When ZnCd2Hg3Te6 in P3m1, #156 is calculated with DFT-PBEsol (remark: doubtful), the κph(300 K) perpendicular to the c axis is 1.700 W m⁻¹ K⁻¹.
When magnesium boron nitride (Mg3BN3) in P6_3/mmc, #194 (at 12 GPa) is calculated with DFT-HSE06, the calculated Eg (direct) is 2.728 eV.
We ran DFT-r2SCAN on ordered Hg0.2Zn0.8Te in R3m, #160 and found that its directionally averaged hole effective mass (harmonic mean) is 0.238 m₀.
When BeCu2BrCl3 in Cm is calculated with DFT-r2SCAN, the electron effective mass m* is 0.35 m₀.
We ran PET-OMat-S (machine-learned potential) on RuNiAgAl2 in I4mm and found that its wavenumber of the lowest-lying optical phonon at the Brillouin zone centre (negative if imaginary) is 98.32 cm-1.
When TaVSi in Imma, #74 is calculated with WC, the density of states within about 0.2 eV of the Fermi energy is 0.716 states/eV per atom.
When CaLuS2 in P6_3/mmc, #194 is calculated with mBEEF, the calculated bandgap energy is 0.00 eV.
When Pb2CdS3 in Immm is calculated with DFT-PBEsol (remark: doubtful), the electron effective mass m* is 0.19 m₀.
When KBTiO4 in I-4 is calculated with PET-OMat-S (machine-learned potential) (remark: without LO-TO splitting), the ω_max(Γ) is 1015 cm-1.
When Hf2InN2 in P2/m, #10 is calculated with HSE06+D3(BJ), the density of states within about 0.4 eV of the Fermi energy is 0.229 states/eV per atom and the maximum zone-centre phonon frequency ω_max of the modelled cell is 666.6 cm-1.
We ran PET-OMAD-S (machine-learned potential) on ZrAl2Ga in I4/mmm, #139 and found that its average volume per atom is 17.2 Å³/atom.
We ran DFT-r2SCAN on Be2SnZn2Se5 in Imm2, #44 and found that its electron effective mass m* is 0.52 m₀.
We ran HSE12 on Ca2MnTeO6 in Fm-3m, #225 (remark: not the ground state) and found that its average volume per atom is 12.4 Å³/atom.
When rock-salt indium arsenide (-4.5% uniaxial strain along [110], other dimensions held) is calculated with optB88-vdW, the density of states within about 0.2 eV of the Fermi energy is 0.587 states/eV per atom, the average electron speed at the Fermi level is 7.951 10⁵ m/s and the uniaxial tensile stress (negative in compression) is -5.122 GPa.
When LaIrCuZn in R3m (on the lattice of SrIrCuZn) is calculated with PBEsol+U, the density of states within about 0.2 eV of the Fermi energy is 0.507 states/eV per atom and the average electron speed at the Fermi level is 4.220 10⁵ m/s.
When Ta5Cu in P2/m, #10 is calculated with DFT (LDA), the calculated bandgap energy is 0.00 eV.
We ran DFT-r2SCAN on CsK2H6N3 in Cm and found that its E_form is -0.40 eV atom⁻¹.
When tetragonal perovskite SRO in I4/mcm, #140 (+2% uniaxial strain along [001]) is calculated with DFT-PBEsol, the density of states within about 0.2 eV of the Fermi energy is 0.515 states/eV per atom, the spin polarization near EF is -14.65 %, the maximum site-projected spin moment is 0.980 Bohr magnetons, the E_strained − E_unstrained is 3.568 meV per atom and the uniaxial tensile stress (negative in compression) is 4.489 GPa. In experiments on unstrained SrRuO3 (perovskite, Pnma), the ordered moment is 1.4 μB (for Ru, neutron diffraction).
We ran r²SCAN0 on CsCu3S2 in C2/m, #12 (on the lattice of TlCu3S2) and found that its calculated Eg (direct) is 2.878 eV.
When Ba4SeS2Te in Pmmm (+1% uniaxial strain along [001]) is calculated with N12, the average volume per atom is 35.9 Å³/atom.
When Pb2NbO4 in I4/mmm, #139 is calculated with MACE-MPA-0 (machine-learned potential) (remark: without LO-TO splitting), the ω_max(Γ) is 461 cm-1.
We ran DFT-PBEsol on TiPt6Pd in P4/mmm, #123 (-2% biaxial strain in the (001) plane) (remark: doubtful) and found that its E_strained − E_unstrained is 13.06 meV per atom.
When RuRh2Ag in P4/mmm, #123 is calculated with DFT (LDA), the density of states within about 0.2 eV of the Fermi energy is 0.912 states/eV per atom and the average electron speed at the Fermi level is 4.571 10⁵ m/s.
We ran DFT-PBEsol on MgBeZn2Se4 in R3m and found that its C13 is 37.57 GPa, its C33 is 120.9 GPa, its C44 is 20.48 GPa, its Poisson's ratio (Hill) is 0.318, its aggregate compressional wave velocity VP is 4.592 km/s and its isotropic aggregate VS is 2.373 km/s.
When orthorhombic zinc silicon nitride (-0.5% biaxial strain in the (001) plane) is calculated with DFT-r2SCAN, the static dielectric constant is 9.2.
We ran BEEF-vdW on ordered BaRhSi1.5Ge1.5 in C2, #5 and found that its average volume per atom is 20.8 Å³/atom.
We ran PET-MAD-S 1.6 (machine-learned potential) on ordered Si1.5Sn0.25Ge0.25C in Cm, #8 and found that its Hill shear modulus is 70.81 GPa, its Hill Young's modulus EH is 176.8 GPa, its maximum zone-centre phonon frequency ω_max of the modelled cell is 864.7 cm-1, its energy relative to the composition-weighted average of Si3C2Sn and Si3C2Ge in their P3m1 forms is 1.168 meV per atom, its Poisson's ratio (Hill) is 0.248 and its aggregate compressional wave velocity VP is 7.441 km/s.
When InGeTe2 in R-3m, #166 is calculated with HISS, the density of states within about 0.2 eV of the Fermi energy is 0.331 states/eV per atom and the average electron speed at the Fermi level is 8.903 10⁵ m/s.
We ran DFT-PBEsol on Hf2MoAg in Fm-3m, #225 (remark: without LO-TO splitting) and found that its ω_max(Γ) is 176 cm-1.
When ordered Mg0.5Hg1.5IrCu3 in R3m, #160 is calculated with DFT-PBEsol, the average volume per atom is 14.7 Å³/atom.
We ran PET-OMAD-S (machine-learned potential) on ordered Sc0.5In0.5N in Pmmn, #59 (-3% uniaxial strain along [001]) and found that its average volume per atom is 11.7 Å³/atom.
We ran DFT-PBEsol on Cd4TeO3 in P-43m, #215 and found that its E_form is -0.71 eV atom⁻¹.